Calculated properties

| crystal | symmetry | theory | colour CIELAB (L*) | colour CIELAB (a*) | colour CIELAB (b*) | colour CIELAB (C*) |
|---|---|---|---|---|---|---|
| Sr2Au3Zn4Bi | P-4m2 | r²SCAN | 83 | -2 | -2 | 3 |
| MgAg6Al5 | Cmmm | r²SCAN | 87 | 3 | 1 | 4 |